Computed values

RbLi2AcBi2(11-20) surface (space group P-3m1), 9.8 Å thick film; r²SCAN; surface formation energy: 0.54 J/m²